First-principles data

| Formula | Case | Functional | Remark | Result |
|---|---|---|---|---|
| amorphous SiOCN containing 11 atomic percent hydrogen (modeled as Si<sub>40</sub>O<sub>40</sub>N<sub>18</sub>C<sub>10</sub>H<sub>14</sub>) | reaction Si-O + NH3 → Si-NH2 + H-O of one molecule with one Si-O bond, lowest found in a search over such bonds | r2SCAN+rVV10 | barely checked against measurements; the glass is a bond-switching model; probably about 0.2 eV too low, to judge by coupled cluster on molecules | transition state energy E<sub>TS</sub> (referenced to the free gas and pristine glass) 0.25 eV |
| am-Ga<sub>2</sub>O<sub>3</sub> | Ga atom (neighbours O at 1.88, 1.91, 1.97 and 2.35 Å; H at 1.54 Å; nearest metal Ga at 3.08 Å; 1.54 Å from the defect) at an O vacancy holding one H (charge -1; as H on metal; the missing O was bonded to 3 Ga; nearest metals Ga at 1.7 Å, Ga at 1.9 Å, Ga at 2.3 Å, Ga at 3.4 Å and Ga at 3.6 Å) | DFT-r2SCAN | such values missed their lab check; a learned potential made the glass; metals trap two of the electrons, and in HSE06 such forms are almost never as stable as charge +1; the sign means little, as η is near 1 | NQCC C_Q for Ga-71 -32.0 MHz; asymmetry parameter of the nuclear quadrupole interaction 0.92 |
| δ-ZnCl2(100) | reaction Zn(NMe2)2* → Zn vacancy + Zn(NMe2)2(g) at a top Zn atom (originally bonded to 4 Cl), 1.82 nm² cell | HSE06-D3(BJ)//r2SCAN+rVV10 | not checked against measurements | etch product desorption energy 3.61 eV |
| aqueous complexation of [Ga(H<sub>2</sub>O)<sub>6</sub>]³⁺ with the dianion C<sub>2</sub>H<sub>6</sub>O<sub>7</sub>P<sub>2</sub>²⁻ yielding [Ga(C<sub>2</sub>H<sub>6</sub>O<sub>7</sub>P<sub>2</sub>)(H<sub>2</sub>O)<sub>4</sub>]⁺ plus 2 H<sub>2</sub>O | ligand, in any protonation state: 1-hydroxyethane-1,1-diphosphonate | ωB97M-V/C-PCM//B3LYP-D4 with no outer waters | the same calculation in ωB97M-V/SMD missed its lab check | log K for binding at 25 °C 40.6 |
| free-standing (001) slab of polar orthorhombic (Pca21) HfO<sub>2</sub> with 6 cation layers | polar axis c, with 2 × (OH⁻ added on the positive face and H⁺ added on the negative face) per 26 Å² cell, faces named by its polarization as cut | LDA on r2SCAN+rVV10 geometries | not checked against measurements; the film left that phase as it relaxed, and what it became depends on the search; sensitive to the arrangement of H | vacuum-level shift on going from the negatively to the positively polarised face 0.00 eV |
| Cu native-oxide surrogate, Cu<sub>2</sub>O(100) with 5.6 bridging OH per square nanometer | reaction Hf(NMe2)4 → Hf(NMe2)3* + NMe2* (Hf(NMe2)4 = tetrakis(dimethylamido)hafnium) at a full inhibitor layer of bis(dimethylamino)dimethylsilane (bound by SiMe2(NMe2)2 + H* → SiC4H12N* + C2H7N; 1.4 per nm²), 1.43 nm² cell, gas at 10 Pa | transition-state theory on optB88-vdW//r2SCAN+rVV10 | not checked against measurements; from a constrained structure, not a true saddle; with estimated vibrations | log10 of the forward rate constant from the adsorbed state (s⁻¹) at 250 °C -10.6 |
| Hf<sub>0.5</sub>Zr<sub>0.5</sub>O<sub>2</sub>:Fe (Pca2₁, 6.25% cation-site substitution, 1.56% of O sites vacant for charge balance) | stress-free, one quasi-random Hf15Zr15Fe2O63 cell | DFT (LDA) | not checked against measurements | direction-averaged optical permittivity 5.53 |
| amorphous InGaZnO4 of low density (4.75 g/cm³) | In atom (bonded to 6 O at 2.13 to 2.43 Å), defect-free, quenched sample 3 | DFT-r2SCAN | such values missed their lab check, which had only other elements; a learned potential made the glass; the sign means little, as η is near 1 | ¹¹⁵In NQCC (C_Q) 98 MHz; asymmetry parameter of the nuclear quadrupole interaction 0.94 |